Crystal, Case, Method, Remark, Result
amorphous In-Ga-Zn oxide (In:Ga:Zn = 1:3:6), "Zn atom (bonded to 4 O; 3.87 Å from the defect) at interstitial H (charge -1; as a hydroxyl; nearest metals Ga at 2.5 Å, Zn at 2.5 Å, In at 3.0 Å, In at 3.0 Å and Ga at 3.0 Å)", DFT (r2SCAN), "not checked against measurements; a learned potential made the glass; it may ionize in a larger cell; metals trap two of the electrons, and in HSE06 such forms are almost never as stable as charge +1; without the cell's charged background, about 0.2 eV higher per unit of positive charge; with the core hole its sign may differ", initial-state chemical shift of the Zn 1s binding energy from its mean in the defect-free film 0.08 eV; initial-state Zn 1s core-level binding energy shift relative to the same atom in the defect-free structure 0.00 eV
a-In–Ga–Zn–O with cation ratio In:Ga:Zn = 5:1:6, "Zn atom (neighbours O at 1.90, 1.95, 1.99 and 2.09 Å; nearest metal Zn at 2.89 Å; 2.65 Å from the defect) at interstitial H (charge +1; as a hydroxyl; nearest metals Zn at 2.5 Å, Zn at 2.5 Å, Zn at 2.5 Å, Zn at 2.6 Å and Zn at 2.8 Å)", DFT (r2SCAN), "not checked against measurements; a learned potential made the glass; includes a lasting rearrangement of the glass; without the cell's charged background, about 0.2 eV higher per unit of positive charge; with the core hole its sign may differ", initial-state chemical shift of the Zn 1s binding energy from its mean in the defect-free film 0.15 eV; initial-state Zn 1s core-level binding energy shift relative to the same atom in the defect-free structure 0.32 eV
a-In–Ga–Zn–O with cation ratio In:Ga:Zn = 4:1:1, "Zn atom (bonded to 4 O; 3.51 Å from the defect) at an O vacancy holding one H (charge -1; as H on metal; the missing O was bonded to 2 In, 1 Ga and 1 Zn; nearest metals Zn at 2.0 Å, In at 2.2 Å, In at 2.3 Å, Ga at 2.5 Å and Ga at 3.3 Å)", DFT (r2SCAN), "not checked against measurements; a learned potential made the glass; it may ionize in a larger cell; metals trap two of the electrons, and in HSE06 such forms are almost never as stable as charge +1; without the cell's charged background, about 0.2 eV higher per unit of positive charge; with the core hole its sign may differ", initial-state chemical shift of the Zn 1s binding energy from its mean in the defect-free film -0.32 eV; initial-state Zn 1s core-level binding energy shift relative to the same atom in the defect-free structure -0.01 eV
amorphous In-Zn oxide (In:Zn = 1:2), "Zn atom (bonded to 4 O; 2.99 Å from the defect) at an O vacancy holding two H (charge +2; as one H on metal and a hydroxyl; the missing O was bonded to 2 In and 2 Zn; nearest metals In at 2.1 Å, Zn at 2.1 Å, Zn at 2.4 Å, In at 2.8 Å and Zn at 3.0 Å)", DFT (r2SCAN), "not checked against measurements; a learned potential made the glass; without the cell's charged background, about 0.2 eV higher per unit of positive charge; with the core hole its sign may differ", initial-state chemical shift of the Zn 1s binding energy from its mean in the defect-free film 0.23 eV; initial-state Zn 1s core-level binding energy shift relative to the same atom in the defect-free structure -0.10 eV
amorphous In-Ga-Zn oxide (In:Ga:Zn = 2:1:3), "Zn atom (bonded to 4 O; 2.64 Å from the defect) at an O vacancy holding one H (charge -1; as H on metal; the missing O was bonded to 3 In and 1 Zn; nearest metals In at 2.0 Å, In at 2.1 Å, Zn at 2.4 Å, Zn at 3.2 Å and Zn at 3.2 Å)", DFT (r2SCAN), "not checked against measurements; a learned potential made the glass; it may ionize in a larger cell; metals trap two of the electrons, and in HSE06 such forms are almost never as stable as charge +1; includes a lasting rearrangement of the glass; without the cell's charged background, about 0.2 eV higher per unit of positive charge; with the core hole its sign may differ", initial-state chemical shift of the Zn 1s binding energy from its mean in the defect-free film 0.31 eV; initial-state Zn 1s core-level binding energy shift relative to the same atom in the defect-free structure 0.05 eV
a-GaZnO (Ga:Zn = 5:1), "Zn atom (bonded to 4 O; 3.81 Å from the defect) at an O vacancy (charge +2; the missing O was bonded to 3 Ga and 1 Zn; nearest metals Ga at 1.9 Å, Ga at 2.3 Å, Zn at 2.5 Å, Ga at 2.8 Å and Ga at 3.0 Å)", DFT (r2SCAN), "not checked against measurements; a learned potential made the glass; includes a lasting rearrangement of the glass; without the cell's charged background, about 0.2 eV higher per unit of positive charge; with the core hole its sign may differ", initial-state chemical shift of the Zn 1s binding energy from its mean in the defect-free film -0.06 eV; initial-state Zn 1s core-level binding energy shift relative to the same atom in the defect-free structure -0.21 eV
amorphous In-Ga-Zn oxide (In:Ga:Zn = 10:1:1), "Zn atom (bonded to 5 O; 3.71 Å from the defect) at an O vacancy (charge +2; the missing O was bonded to 3 In and 1 Ga; nearest metals Ga at 2.0 Å, In at 2.3 Å, In at 2.4 Å, In at 2.9 Å and In at 3.5 Å)", DFT (r2SCAN), "not checked against measurements; a learned potential made the glass; includes a lasting rearrangement of the glass; without the cell's charged background, about 0.2 eV higher per unit of positive charge; with the core hole its sign may differ", initial-state chemical shift of the Zn 1s binding energy from its mean in the defect-free film 0.43 eV; initial-state Zn 1s core-level binding energy shift relative to the same atom in the defect-free structure 0.30 eV
amorphous InGaZnO₄ cooled from the melt at 270 K/ps, "Zn atom (bonded to 4 O and 1 H; to 4 O without the defect; 1.88 Å from the defect) at an O vacancy with one H 2.1 Å away (charge -1; as H on metal; the missing O was bonded to 1 Ga and 3 Zn; the metals nearest to the vacant site are Ga at 1.7 Å, Zn at 1.8 Å, Zn at 2.0 Å, Zn at 2.6 Å and Zn at 2.7 Å)", DFT (r2SCAN), "not checked against measurements; a learned potential made the glass; it may ionize in a larger cell; metals trap two of the electrons, and in HSE06 such forms are almost never as stable as charge +1; includes a lasting rearrangement of the glass; without the cell's charged background, about 0.2 eV higher per unit of positive charge; with the core hole its sign may differ", initial-state chemical shift of the Zn 1s binding energy from its mean in the defect-free film -0.05 eV; initial-state Zn 1s core-level binding energy shift relative to the same atom in the defect-free structure -0.04 eV
amorphous Ga-Zn oxide (Ga:Zn = 1:2), "Zn atom (bonded to 4 O; 1.84 Å from the defect) at an O vacancy (charge +2; the missing O was bonded to 1 Ga and 2 Zn; nearest metals Zn at 1.8 Å, Ga at 1.9 Å, Zn at 2.2 Å, Ga at 3.1 Å and Zn at 3.4 Å)", DFT (r2SCAN), "not checked against measurements; a learned potential made the glass; includes a lasting rearrangement of the glass; without the cell's charged background, about 0.2 eV higher per unit of positive charge; with the core hole its sign may differ", initial-state chemical shift of the Zn 1s binding energy from its mean in the defect-free film 0.42 eV; initial-state Zn 1s core-level binding energy shift relative to the same atom in the defect-free structure 0.25 eV
a-In–Ga–Zn–O with cation ratio In:Ga:Zn = 1:1:4, "Zn atom (bonded to 4 O; 3.89 Å from the defect) at an O vacancy (charge +2; the missing O was bonded to 4 Zn; nearest metals Zn at 1.9 Å, Zn at 2.0 Å, Zn at 2.2 Å, Zn at 2.5 Å and Zn at 3.4 Å)", DFT (r2SCAN), "not checked against measurements; a learned potential made the glass; includes a lasting rearrangement of the glass; without the cell's charged background, about 0.2 eV higher per unit of positive charge; with the core hole its sign may differ", initial-state chemical shift of the Zn 1s binding energy from its mean in the defect-free film 0.34 eV; initial-state Zn 1s core-level binding energy shift relative to the same atom in the defect-free structure 0.12 eV
amorphous Ga-Zn oxide (Ga:Zn = 2:1), "Zn atom (bonded to 3 O; to 4 O without the defect; 2.36 Å from the defect) at interstitial H (charge -1; as H on metal; nearest metals Ga at 1.5 Å, Zn at 2.4 Å, Ga at 2.5 Å, Ga at 2.9 Å and Ga at 3.3 Å)", DFT (r2SCAN), "not checked against measurements; a learned potential made the glass; usually not the lowest form at this charge; without the cell's charged background, about 0.2 eV higher per unit of positive charge; with the core hole its sign may differ", initial-state chemical shift of the Zn 1s binding energy from its mean in the defect-free film 0.68 eV; initial-state Zn 1s core-level binding energy shift relative to the same atom in the defect-free structure 0.54 eV
a-InZnO (In:Zn = 1:3), "Zn atom (bonded to 4 O; 2.53 Å from the defect) at interstitial H (charge -1; as H on metal; nearest metals In at 1.8 Å, Zn at 2.5 Å, Zn at 2.6 Å, Zn at 2.7 Å and Zn at 3.2 Å)", DFT (r2SCAN), "not checked against measurements; a learned potential made the glass; usually not the lowest form at this charge; without the cell's charged background, about 0.2 eV higher per unit of positive charge; with the core hole its sign may differ", initial-state chemical shift of the Zn 1s binding energy from its mean in the defect-free film -0.33 eV; initial-state Zn 1s core-level binding energy shift relative to the same atom in the defect-free structure -0.43 eV
a-In–Ga–Zn–O with cation ratio In:Ga:Zn = 2:1:2, "Zn atom (bonded to 4 O; 1.98 Å from the defect) at an O vacancy (charge +2; the missing O was bonded to 1 In, 1 Ga and 1 Zn; nearest metals Ga at 1.9 Å, Zn at 2.0 Å, In at 2.6 Å, Ga at 3.3 Å and Ga at 3.3 Å)", DFT (r2SCAN), "not checked against measurements; a learned potential made the glass; includes a lasting rearrangement of the glass; without the cell's charged background, about 0.2 eV higher per unit of positive charge; with the core hole its sign may differ", initial-state chemical shift of the Zn 1s binding energy from its mean in the defect-free film -0.02 eV; initial-state Zn 1s core-level binding energy shift relative to the same atom in the defect-free structure 0.10 eV
a-GaZnO (Ga:Zn = 1:5), "Zn atom (with a share of the trapped electrons; neighbours O at 1.99, 2.00 and 2.17 Å; nearest metal Ga at 2.44 Å; 1.78 Å from the defect) at an O vacancy holding one H (charge -1; as H on metal; the missing O was bonded to 1 Ga and 3 Zn; nearest metals Ga at 1.6 Å, Zn at 1.8 Å, Zn at 2.1 Å, Zn at 2.7 Å and Ga at 3.2 Å)", DFT (r2SCAN), "not checked against measurements; a learned potential made the glass; metals trap two of the electrons, and in HSE06 such forms are almost never as stable as charge +1; without the cell's charged background, about 0.2 eV higher per unit of positive charge; with the core hole its sign may differ", initial-state chemical shift of the Zn 1s binding energy from its mean in the defect-free film 0.56 eV; initial-state Zn 1s core-level binding energy shift relative to the same atom in the defect-free structure 0.73 eV
a-In–Ga–Zn–O with cation ratio In:Ga:Zn = 1:1:2, "Zn atom (bonded to 4 O; 2.88 Å from the defect) at interstitial H (charge +1; as a hydroxyl; nearest metals In at 2.7 Å, In at 2.8 Å, Zn at 2.9 Å, Zn at 2.9 Å and Ga at 3.1 Å)", DFT (r2SCAN), "not checked against measurements; a learned potential made the glass; without the cell's charged background, about 0.2 eV higher per unit of positive charge; with the core hole its sign may differ", initial-state chemical shift of the Zn 1s binding energy from its mean in the defect-free film 0.40 eV; initial-state Zn 1s core-level binding energy shift relative to the same atom in the defect-free structure 0.01 eV
a-InZnO (In:Zn = 1:5), "Zn atom (bonded to 5 O; to 4 O without the defect; 3.67 Å from the defect) at interstitial H (charge -1; as a hydroxyl; nearest metals Zn at 2.5 Å, Zn at 2.5 Å, Zn at 2.5 Å, Zn at 2.6 Å and Zn at 3.1 Å)", DFT (r2SCAN), "not checked against measurements; a learned potential made the glass; it may ionize in a larger cell; metals trap two of the electrons, and in HSE06 such forms are almost never as stable as charge +1; without the cell's charged background, about 0.2 eV higher per unit of positive charge; with the core hole its sign may differ", initial-state chemical shift of the Zn 1s binding energy from its mean in the defect-free film 0.06 eV; initial-state Zn 1s core-level binding energy shift relative to the same atom in the defect-free structure 0.12 eV
a-GaZnO (Ga:Zn = 1:1), "Zn atom (bonded to 4 O; 3.83 Å from the defect) at interstitial H (charge +1; as a hydroxyl; nearest metals Ga at 2.4 Å, Zn at 2.6 Å, Ga at 2.7 Å, Zn at 2.9 Å and Ga at 3.1 Å)", DFT (r2SCAN), "not checked against measurements; a learned potential made the glass; without the cell's charged background, about 0.2 eV higher per unit of positive charge; with the core hole its sign may differ", initial-state chemical shift of the Zn 1s binding energy from its mean in the defect-free film 0.01 eV; initial-state Zn 1s core-level binding energy shift relative to the same atom in the defect-free structure 0.12 eV
amorphous In-Ga-Zn oxide (In:Ga:Zn = 1:3:2), "Zn atom (bonded to 5 O; to 4 O without the defect; 2.34 Å from the defect) at interstitial H (charge -1; as a hydroxyl; nearest metals Zn at 2.3 Å, Zn at 2.4 Å, Ga at 2.6 Å, In at 2.6 Å and In at 3.0 Å)", DFT (r2SCAN), "not checked against measurements; a learned potential made the glass; metals trap two of the electrons, and in HSE06 such forms are almost never as stable as charge +1; without the cell's charged background, about 0.2 eV higher per unit of positive charge; with the core hole its sign may differ", initial-state chemical shift of the Zn 1s binding energy from its mean in the defect-free film -0.23 eV; initial-state Zn 1s core-level binding energy shift relative to the same atom in the defect-free structure 0.15 eV
a-In–Ga–Zn–O with cation ratio In:Ga:Zn = 3:1:1, "Zn atom (bonded to 3 O; to 4 O without the defect; 2.29 Å from the defect) at an O vacancy holding one H (charge -1; as H on metal; the missing O was bonded to 2 In and 2 Zn; nearest metals Zn at 1.9 Å, In at 2.2 Å, In at 2.3 Å, Zn at 2.3 Å and Zn at 3.0 Å)", DFT (r2SCAN), "not checked against measurements; a learned potential made the glass; it may ionize in a larger cell; metals trap two of the electrons, and in HSE06 such forms are almost never as stable as charge +1; without the cell's charged background, about 0.2 eV higher per unit of positive charge; with the core hole its sign may differ", initial-state chemical shift of the Zn 1s binding energy from its mean in the defect-free film 0.61 eV; initial-state Zn 1s core-level binding energy shift relative to the same atom in the defect-free structure 0.68 eV
a-InZnO (In:Zn = 1:1), "Zn atom (bonded to 4 O; 3.65 Å from the defect) (the lower in shift of 2 such) at an O vacancy (charge 0; the missing O was bonded to 1 In and 2 Zn; nearest metals Zn at 1.4 Å, Zn at 1.7 Å, In at 1.9 Å, Zn at 3.4 Å and Zn at 3.5 Å)", DFT (r2SCAN), not checked against measurements; a learned potential made the glass; with the core hole its sign may differ, initial-state chemical shift of the Zn 1s binding energy from its mean in the defect-free film 0.00 eV; initial-state Zn 1s core-level binding energy shift relative to the same atom in the defect-free structure -0.04 eV
a-InZnO (In:Zn = 2:1), "Zn atom (neighbours O at 1.97, 1.98, 2.03 and 2.04 Å; nearest metal Zn at 3.03 Å), no defects, quench #7", DFT (r2SCAN), not checked against measurements; a learned potential made the glass, initial-state chemical shift of the Zn 1s binding energy from its mean in the defect-free film -0.03 eV
amorphous In-Ga-Zn oxide (In:Ga:Zn = 3:2:1), "Zn atom (neighbours O at 1.97, 2.01, 2.06, 2.10 and 2.16 Å; nearest metal Ga at 3.01 Å), defect-free, quenched sample 6", DFT (r2SCAN), not checked against measurements; a learned potential made the glass, initial-state chemical shift of the Zn 1s binding energy from its mean in the defect-free film -0.09 eV
amorphous In-Ga-Zn oxide (In:Ga:Zn = 5:1:3), "Zn atom (bonded to 4 O; 2.71 Å from the defect) at an O vacancy with one H 3.0 Å away (charge -1; as H on metal; the missing O was bonded to 1 Ga and 2 Zn; the metals nearest to the vacant site are Ga at 1.6 Å, Zn at 1.7 Å, Zn at 2.0 Å, Zn at 3.0 Å and Zn at 3.2 Å)", DFT (r2SCAN), "not checked against measurements; a learned potential made the glass; it may ionize in a larger cell; metals trap two of the electrons, and in HSE06 such forms are almost never as stable as charge +1; without the cell's charged background, about 0.2 eV higher per unit of positive charge; with the core hole its sign may differ", initial-state chemical shift of the Zn 1s binding energy from its mean in the defect-free film -0.16 eV; initial-state Zn 1s core-level binding energy shift relative to the same atom in the defect-free structure -0.14 eV
a-In–Ga–Zn–O with cation ratio In:Ga:Zn = 1:2:1, "Zn atom (bonded to 4 O; 2.87 Å from the defect) at interstitial H (charge -1; as a hydroxyl; nearest metals Zn at 2.5 Å, Ga at 2.5 Å, Ga at 2.6 Å, Zn at 2.9 Å and Ga at 3.1 Å)", DFT (r2SCAN), "not checked against measurements; a learned potential made the glass; it may ionize in a larger cell; metals trap two of the electrons, and in HSE06 such forms are almost never as stable as charge +1; includes a lasting rearrangement of the glass; without the cell's charged background, about 0.2 eV higher per unit of positive charge; with the core hole its sign may differ", initial-state chemical shift of the Zn 1s binding energy from its mean in the defect-free film -0.81 eV; initial-state Zn 1s core-level binding energy shift relative to the same atom in the defect-free structure -0.35 eV
a-In–Ga–Zn–O with cation ratio In:Ga:Zn = 3:1:2, "Zn atom (bonded to 4 O; 2.81 Å from the defect) at an O vacancy (charge +2; the missing O was bonded to 2 In, 1 Ga and 1 Zn; nearest metals In at 2.0 Å, Ga at 2.1 Å, In at 2.6 Å, Zn at 2.8 Å and Zn at 3.2 Å)", DFT (r2SCAN), "not checked against measurements; a learned potential made the glass; includes a lasting rearrangement of the glass; without the cell's charged background, about 0.2 eV higher per unit of positive charge; with the core hole its sign may differ", initial-state chemical shift of the Zn 1s binding energy from its mean in the defect-free film 0.69 eV; initial-state Zn 1s core-level binding energy shift relative to the same atom in the defect-free structure 0.42 eV